First-principles data

Calculations on the metathesis reaction YCl3 + SiH(CH3)3 → YHCl2 + SiCl(CH3)3 in the gas phase with ωB97X-D3(BJ) yield a Y-Cl distance (reacting bond in the first reactant) of 2.43 Å, a Y-Cl Mayer bond order (reacting bond in the first reactant) of 1.02, a Hirshfeld charge on the Y in the first reactant of 0.87 e, a Si-H distance (reacting bond in the second reactant) of 1.49 Å, a Si-H Mayer bond order (reacting bond in the second reactant) of 0.94 and a Hirshfeld charge on the Si in the second reactant of 0.36 e.